DFT results

formula & case & theory & remark & impurity segregation energy at the most favourable site with respect to a substitutional lattice site in bulk WSi2 (negative = exothermic) [eV] \\
\hline
Ti replacing Si at the (112)[1-10] STGB in C11b WSi2 & areal solute density 1/0.82 nm⁻² & r²SCAN & not checked against measurements; the solute relaxes over 1 Å off that site & -1.44 \\